Calculated properties

Q: What does r²SCAN give for gamma-magnesium dihydride (space group Pbcn, No. 60) (initial space group Pca2_1)?
A: The ΔE (vs. Pbcn phase) is 0.000 meV per atom.

Task: estimate the rigid-ion Morse (force field) result for rutile GeO2 (space group P42/mnm) (started as Pnnm).
Answer: ΔE (vs. Pbcn phase) -42.78 meV per atom